Computed values

GaAlNSb (R3m) by GGA-PBE → atomic volume 18.4 Å3/atom
Sc5GaN6 (C2/m) by GGA-PBE → atomic volume 11.3 Å3/atom
RbZn2AsS (I-4m2) by PET-MAD-S 1.6 (machine-learned potential) → atomic volume 26.7 Å3/atom
TaNbN (P4/nmm), under biaxial strain of -2% in the (110) plane by GGA-PBEsol → atomic volume 12.5 Å3/atom
ZnSnO2 (P4mm) by MACE-MPA-0+D3(BJ) (machine-learned potential) (remark: doubtful: it relaxed to a cell whose proportions differ from the given one's by over 8%) → atomic volume 16.5 Å3/atom
Na4AgCl5 (Immm) by GGA-PBE → atomic volume 22.8 Å3/atom
La6CdInC2 (P4/mmm) by GGA-PBEsol → atomic volume 27.5 Å3/atom
Ti2CrFeO6 (P1) by PBE+U → atomic volume 11.1 Å3/atom
Pb2MgS2Se (P3m1) by GGA-PBEsol → atomic volume 23.9 Å3/atom
ZrHf3O8 (P2/m) by GGA-PBE → atomic volume 12.9 Å3/atom
Mg3CdO4 (Pm-3m) by MACE-MPA-0+D3(BJ) (machine-learned potential) → atomic volume 10.6 Å3/atom
Ca2LaNbO6 (P4/mmm) by MACE-MPA-0 (machine-learned potential) → atomic volume 16.2 Å3/atom